Computed values

[rVV10] Hf2NbSnS8 (P2/m): cell volume per atom = 22.4 Å3/atom
[PBEsol] Li5PSe (P4/mmm): unit-cell edge length a = 4.130 Å, lattice constant c = 6.109 Å, D_calc = 2.305 g/cm3, average nearest-neighbor distance ⟨dNN⟩ = 2.552 Å
[PBEsol] BiNbO4 (Cmc21), +2% uniaxial strain along [010], other dimensions held: hole effective mass mh* harmonically averaged over directions = 1.429 m_0, elastic strain energy = 1.363 meV per atom, uniaxial stress (tension positive) = 1.998 GPa
[LAK] Mg5Sc3 (I4/mmm): density of states within about 0.2 eV of the Fermi energy = 0.769 states/eV per atom
[TPSS] W2B (I4/mcm), -2.25% uniaxial strain along [001], other dimensions held: density of states within about 0.2 eV of the Fermi energy = 0.582 states/eV per atom
[SCAN] IrSn (Pm-3m) (remark: doubtful: it includes the strain energy of another functional's geometry): formation energy from the elements = 0.24 eV per atom
[PBEsol] Sr4NbSb3O14 (Cm), -1% biaxial strain in the (001) plane: unit-cell edge length a = 27.18 Å, lattice constant b = 3.915 Å, lattice constant c = 5.721 Å, D_calc = 5.634 g/cm3, average nearest-neighbor distance ⟨dNN⟩ = 2.038 Å, shortest center-to-vertex distance in the O coordination polyhedron = 1.888 Å
[PET-MAD-S 1.6 (machine-learned potential)] ordered SnS0.75Te0.25 (Amm2) (remark: doubtful: it relaxed to a cell whose proportions differ from the given one's by over 8%): wavenumber of the lowest-lying optical phonon at the Brillouin zone centre (negative if imaginary) = -86.98 cm^-1
[TM] PbSe2 (Fm-3m): density of states within about 0.2 eV of the Fermi energy = 1.352 states/eV per atom, mean Fermi speed = 3.755 10⁵ m/s
[PBEsol] InSbO4 (Cmcm): Debye temperature from elastic constants = 283.8 K
[PET-OMat-S (machine-learned potential)] Sc3Ti5C8 (R-3m): elastic modulus C44 = 130.0 GPa, Poisson's ratio νH in the Hill approximation = 0.254, polycrystalline P-wave velocity = 9.032 km/s, transverse acoustic velocity vT in polycrystalline form = 5.185 km/s, Debye temperature from elastic constants = 769.5 K
[HLE17] AuPd4In (Cmmm): density of states within about 0.2 eV of the Fermi energy = 0.289 states/eV per atom
[r2SCAN] Mg3Cu2In2 (R-3m): density of states within about 0.2 eV of the Fermi energy = 0.268 states/eV per atom, Hill shear modulus = 24.77 GPa, Hill Young's modulus EH = 65.46 GPa, elastic modulus C11 = 120.3 GPa, elastic modulus C12 = 71.57 GPa, elastic modulus C13 = 28.36 GPa
[PBEsol] AlGaP2Te4Se4 (P1), -0.5% uniaxial strain along [100]: cell volume per atom = 28.2 Å3/atom
[MACE-MPA-0 (machine-learned potential)] Pt2SnSi (P21/m): cell volume per atom = 18.3 Å3/atom
[GAM] Ru5CuGa4 (P4/mmm) (remark: doubtful: it includes the strain energy of another functional's geometry): formation energy from the elements = -0.38 eV per atom
[r²SCAN+rVV10] CaLa3Pt2Si2 (P1): density of states within about 0.4 eV of the Fermi energy = 0.695 states/eV per atom
[r²SCAN+SOC] Ta2ZnC (R-3m): formation energy from the elements = -0.45 eV per atom
[BLYP+D3(BJ)] ordered Cd0.5Zn0.5Te (Pna2_1), -2.4% uniaxial strain along [001]: calculated direct band gap = 0.980 eV
[LDA] Ta2W3Nb2 (R-3m): density of states within about 0.2 eV of the Fermi energy = 0.776 states/eV per atom
[r2SCAN] LaAg2O4 (I4_1/a): formation energy from the elements = -1.53 eV per atom
[WC] Ag2AuCu5 (Cmmm): density of states within about 0.4 eV of the Fermi energy = 0.273 states/eV per atom
[HSE06] Cd2Pb3SnS6 (P3m1) (remark: doubtful: it includes the strain energy of another functional's geometry): formation energy from the elements = -0.51 eV per atom
[PBEsol] Mg6TiO8 (Fm-3m), +2% uniaxial strain along [001] (remark: doubtful): electron effective mass = 2.81 m_0
[LDA+U] C18H19Br2FeN6O3S2 (Cc): largest local magnetic moment (spin contribution) = 4.154 μ_B
[PET-MAD-S 1.6 (machine-learned potential)] Ba2LaNbO6 (C2/m), +3% uniaxial strain along [010]: elastic strain energy = 5.904 meV per atom, uniaxial stress (tension positive) = 3.870 GPa
[evGW0@r²SCAN] BTe3O3F15 (P6_3/m), +3% biaxial strain in the (0001) plane: calculated direct band gap = 9.749 eV
[MS-PBEl] Co2PtNi3 (R-3m) (remark: doubtful: it includes the strain energy of another functional's geometry): formation energy from the elements = -0.07 eV per atom
[vdW-DF3-opt2] La4CoAg2 (C2/m), at 6 GPa: density of states within about 0.2 eV of the Fermi energy = 0.900 states/eV per atom
[mBEEF] CdAs2 (I4_122): optical absorption threshold at 10 per micron = 1.824 eV, 589 nm reflectivity = 42.31 %, n(589 nm) = 4.552, optical extinction coefficient at a wavelength of 589 nm = 0.857, n(193 nm) = 1.292, optical extinction coefficient at a wavelength of 193 nm = 2.234
[HSE06] MnCo4Te6 (R-3), -1% biaxial strain in the (0001) plane (remark: not the ground state): calculated bandgap energy = 0.00 eV
[BEEF-vdW] ordered Sc4GeNSe1.5S0.5 (C2/m): cell volume per atom = 18.3 Å3/atom